DFT results

At the r2SCAN level, orthorhombic Cd₇ZnSeTe₇ in Pmm2, orthorhombic shows an average volume per atom of 33.5 Å^3/atom.
According to r2SCAN, orthorhombic Sn₂Pb₂SeS₃ in Cmmm, orthorhombic has an average volume per atom of 26.3 Å^3/atom.
At the MACE-MPA-0 (machine-learned potential) level, tetragonal LuSbO₄ in P4/nbm, tetragonal shows an average volume per atom of 12.2 Å^3/atom.
According to r2SCAN, monoclinic Ni₃Pt₂Co₂ in C2/m, monoclinic has an average volume per atom of 12.1 Å^3/atom.
At the LDA level, orthorhombic PtNp in Cmcm, orthorhombic shows an average volume per atom of 20.7 Å^3/atom.
At the PET-OMAD-S (machine-learned potential) level, monoclinic Zn₂Ba₄PNAs₂ in Pm, monoclinic shows an average volume per atom of 28.0 Å^3/atom.
According to PET-OMAD-S (machine-learned potential), In4GaAlN3As3 in Cm has an average volume per atom of 19.4 Å^3/atom.
According to r2SCAN, cubic NbCs₃Po₄ in I-43m, cubic has an average volume per atom of 51.7 Å^3/atom.
According to r2SCAN, monoclinic Bi₂In₆Au in P2/m, monoclinic has an average volume per atom of 29.3 Å^3/atom.
At the r2SCAN level, orthorhombic Pt₃Ni₅Zr in Imm2, orthorhombic shows an average volume per atom of 13.4 Å^3/atom.
According to PBEsol, orthorhombic Hg₆CdSeTe₆ in Imm2, orthorhombic has an average volume per atom of 33.5 Å^3/atom.
According to vdW-DF2, trigonal Hf₂C in P-3m1, trigonal has an average volume per atom of 17.1 Å^3/atom.